Simulation summary

According to PBEsol, a neutral nickel vacancy defect in NiCuAl3 (P3m1) (30 atoms per supercell) has a density of states within about 0.4 eV of the Fermi level of 0.220 states/eV per atom.
According to HISS, Y6Zn5Sn (Immm) has a density of states within about 0.4 eV of the Fermi level of 0.506 states/eV per atom.
At the r²SCAN+rVV10+SOC level, the (110) surface of NaRaIrH6 (F-43m) (5.6 Å film) shows an electron affinity of 1.00 eV.
According to PBEsol, a (110)-oriented NiZnAl4 surface (I41/amd) (10.2 Å thick layer) has a surface energy of 1.44 J/m2.
At the r2SCAN level, a (110)-oriented La5PtZn4 surface (P4/mmm) (7.8 Å thick layer) shows a mean distance to the nearest neighbour of 3.109 Å, a distance between the film's outermost nuclei of 5.189 Å and a shortest distance between two atoms of 2.933 Å.
According to PBEsol, a (010)-oriented Cs2NiPo2 surface (Immm) (8.4 Å thick layer) has an ionization potential of 3.27 eV.
At the optB88-vdW level, antimony at the sulfur position (next to 3 Mo) in WMoSTe3 (P3m1) (1-in-6 replacement) (remark: doubtful: it includes the strain energy of another functional's geometry) shows a substitution energy of 1.83 eV.
According to r2SCAN, Ta4SnC2As (P-6m2) has a density of states within about 0.2 eV of the Fermi level of 0.364 states/eV per atom.
At the r2SCAN level, delafossite CuGaO2 (R-3m) shows a median energy of the optical transitions of 5.864 eV.
At the PBEsol level, a neutral carbon vacancy defect (site 4 of 5) in TaMo2Si2C5 (P3m1) (relative to the pure elements, supercell of 40 atoms) shows a formation energy of 1.39 eV.
According to r2SCAN, germanium at the gallium position (next to 8 Ga, 2 La and 2 Sc) in LaScGa6 (P4/mmm) (1-in-24 replacement) (remark: doubtful: the cell, or its vacuum, may be too small for this result) has a mean distance from the doped site to its 12 nearest neighbours of 3.105 Å.
According to LDA, tin at the magnesium position in MgMnP (P4/nmm) (1-in-8 replacement) (remark: doubtful: it includes the strain energy of another functional's geometry) has a substitution energy of 2.76 eV.
At the r2SCAN level, zinc at the aluminum position in Nb2Al (I4/mcm) (1-in-16 replacement) shows a substitution energy of 0.52 eV.
According to PBEsol, Fe3Pt4Ni2 (C2/m) has a longitudinal speed of sound in a polycrystal of 4.909 km/s, a transverse speed of sound in a polycrystal of 2.537 km/s and an elastic Debye temperature of 359.9 K.
At the vdW-DF2 level, a (110)-oriented Fe5Al4Si surface (P4/mmm) (8.0 Å thick layer) shows a density of states within about 0.2 eV of the Fermi level of 0.968 states/eV per atom, a spin polarisation near the Fermi level of -48.24 % and a largest spin moment on one atom of 1.810 μB.
At the HSE06 level, carbon at the nitrogen position in LaPdGeN (P4/nmm) (1-in-8 replacement) (remark: doubtful: it includes the strain energy of another functional's geometry) shows a substitution energy of 2.01 eV.
At the rVV10 level, a free-standing 2D crystal of AgBrCl (P21/m) (1L) shows a density of states within about 0.2 eV of the Fermi level of 1.091 states/eV per atom.
According to PBEsol, the (110) surface of MgCe (Pm-3m) (16.0 Å film) (remark: doubtful) has a magnetic moment of 0.47 μB/atom.
According to HSE12s, MoPt2Ag (P4/mmm) has a density of states within about 0.4 eV of the Fermi level of 0.465 states/eV per atom.
According to HSE06, a neutral rhodium vacancy defect (4-fold site) in Sc2VRh5B2 (P4/mbm) (relative to the pure elements, supercell of 40 atoms) (remark: doubtful: it includes the strain energy of another functional's geometry) has a formation energy of 3.72 eV.
According to LDA, a neutral yttrium antisite on the scandium site in Y3ScO6 (Cmc21) (40 atoms per supercell) has a theoretical widest gap near the Fermi level of 3.751 eV and a theoretical gap between filled and empty levels of 3.751 eV.
At the r²SCAN+D3(BJ) level, lanthanum at the tantalum position (site 2 of 2) in 4Hb-TaSe2 (1-in-12 replacement) shows a density of states within about 0.4 eV of the Fermi level of 0.539 states/eV per atom.
At the PBEsol level, Y3Ge2 (P4/mbm) shows a density of states within about 0.2 eV of the Fermi level of 0.856 states/eV per atom.
According to r²SCAN+SOC, a neutral carbon vacancy defect (next to 6 Zr) in ScZrSnC (P-3m1) (32 atoms per supercell) has a density of states within about 0.4 eV of the Fermi level of 0.436 states/eV per atom.
At the r2SCAN level, NiB (Pnma) shows a density of 7.285 g/cm³, a mean distance to the nearest neighbour of 1.947 Å, a lattice constant a of 5.453 Å, a lattice constant b of 2.957 Å, a lattice constant c of 3.930 Å and a mean distance from Ni to its 7 nearest neighbours of 2.141 Å. In experiments on NiB (Cmcm), the density is 7.195 g/cm³ (X-ray).
At the BEEF-vdW level, a (001)-oriented VPd surface (P4/nmm) (5.9 Å thick layer) shows a surface energy of 1.44 J/m2.
At the HSE06 level, titanium at the indium position (site 1 of 2) in bixbyite In2O3 (1-in-16 replacement) shows a theoretical widest gap near the Fermi level of 2.620 eV and a theoretical gap between filled and empty levels of 0.000 eV. In the lab, undoped In2O3 (cubic, Ia-3) shows a band gap of 2.6 eV (indirect, forbidden).
According to r2SCAN, substitutional palladium in alpha-Fe (1-in-32 replacement) has a density of states within about 0.4 eV of the Fermi level of 0.693 states/eV per atom, a spin polarisation near the Fermi level of -61.42 %, a net spin moment of the cell of 83.5 μB and a largest spin moment on one atom of 2.884 μB.
At the rVV10 level, a free-standing 2D crystal of LaH2I (P-3m1) (2-layer stack) shows an ionization potential of 6.24 eV.
According to r²SCAN+SOC, a neutral titanium antisite on the molybdenum site (site 2 of 4) in a sheet of TiMo4S8Se2 (30 atoms per supercell) (remark: doubtful) has a work function of 5.63 eV.
According to PBEsol, cadmium at the magnesium position (site 1 of 3) in Mg3Zr2Ga3 (Pmmm) (1-in-12 replacement) has a density of states within about 0.4 eV of the Fermi level of 0.346 states/eV per atom.
At the SevenNet-0 (machine-learned potential) level, a neutral copper antisite on the platinum site (site 3 of 4) in Pt9CuSn2 (P4/mmm) (relative to the pure elements, supercell of 24 atoms) shows a formation energy of 0.22 eV.